DFT results

According to r2SCAN meta-GGA, interstitial N at the (112)[1-10] symmetric tilt grain boundary in θ-CuAl2 (1.21 solute atoms per nm²) (remark: not checked against measurements; may include another fault beside the boundary; a lower structure may exist) has a segregation energy relative to the equivalent site in bulk CuAl2 (negative if bound), most stable site of -0.07 eV.